[SCAN] monoclinic HgCd2BeMg2S6 (Pm, No. 6): direction-averaged hole mass mh (harmonic mean) = 0.527 mₑ